Computed values

Formula	Symmetry	Functional	Result
monoclinic PdNbMnSe₄	Cm, No. 8	r2SCAN meta-GGA	maximum spin moment within an atomic sphere 4.15 μB
monoclinic Pd₈Mn₂Nb	C2/m, No. 12	r2SCAN meta-GGA	maximum spin moment within an atomic sphere 4.14 μB
triclinic Pu₃Ce₄O₁₂	P-1, No. 2	r2SCAN+U	maximum spin moment within an atomic sphere 3.95 μB
Sc2MnGe2	C2/m	r2SCAN meta-GGA	maximum spin moment within an atomic sphere 3.37 μB
tetragonal CeTeCl	P4/nmm, No. 129	r2SCAN+rVV10	maximum spin moment within an atomic sphere 1.01 μB
trigonal Pu₂NaRb₃O₉	P-3m1, No. 164	r2SCAN+U	maximum spin moment within an atomic sphere 1.31 μB
cubic BiPdGd	F-43m, No. 216	r2SCAN+rVV10	maximum spin moment within an atomic sphere 7.07 μB
tetragonal MnAc₂RaS₅	I4/mcm, No. 140	r2SCAN+rVV10	maximum spin moment within an atomic sphere 4.01 μB
orthorhombic Ta₂CuO₆	Immm, No. 71	r2SCAN+U	maximum spin moment within an atomic sphere 0.70 μB
EuSb2O6	P-31m	r2SCAN meta-GGA	maximum spin moment within an atomic sphere 6.63 μB
Mg₂FeO₅B ludwigite	-	r2SCAN+U	maximum spin moment within an atomic sphere 3.98 μB; E(best non-AM order) − E(best AM order) -0.5 meV per magnetic atom
rhombohedral CrSc₃Na₄O₈	R-3m, No. 166	r2SCAN+U	maximum spin moment within an atomic sphere 2.50 μB
monoclinic Ga₂MnBr₄Cl₄	C2/m, No. 12	r2SCAN+U+rVV10	maximum spin moment within an atomic sphere 4.50 μB
RbCuHgF6	Imma	r2SCAN meta-GGA	maximum spin moment within an atomic sphere 1.16 μB; avg. spin splitting (VBM − 1 eV to VBM) 0.020 eV; average spin splitting within 1 eV above the conduction band minimum 0.013 eV; E(best non-AM order) − E(best AM order) 2.4 meV per magnetic atom
rhombohedral Fe₇Zr₃B₂	R-3m, No. 166	r2SCAN meta-GGA	maximum spin moment within an atomic sphere 2.66 μB
tetragonal Al₅Rh₄Fe	P4/mmm, No. 123	r2SCAN meta-GGA	maximum spin moment within an atomic sphere 0.40 μB
tetragonal PaGeSe	I4/mmm, No. 139	r2SCAN meta-GGA	maximum spin moment within an atomic sphere 0.34 μB
monoclinic Pt₆IrMn	C2/m, No. 12	r2SCAN meta-GGA	maximum spin moment within an atomic sphere 4.01 μB
orthorhombic MoVAs₂	Pmc2₁, No. 26	r2SCAN meta-GGA	maximum spin moment within an atomic sphere 1.31 μB; E(best non-AM order) − E(best AM order) -44 meV per magnetic atom
Na2CeHfSe4	P2/m	r2SCAN+rVV10	maximum spin moment within an atomic sphere 1.03 μB
cubic Ti₄AlTe₈	F-43m, No. 216	r2SCAN+rVV10	maximum spin moment within an atomic sphere 0.77 μB; E(best non-AM order) − E(best AM order) -46 meV per magnetic atom
tetragonal ZnPt₉Ni₂	P4/mmm, No. 123	r2SCAN meta-GGA	maximum spin moment within an atomic sphere 1.04 μB
rhombohedral NbSeS	R3m, No. 160	r2SCAN+rVV10	maximum spin moment within an atomic sphere 0.44 μB
Sc2Ti	C2/m	r2SCAN meta-GGA	maximum spin moment within an atomic sphere 1.22 μB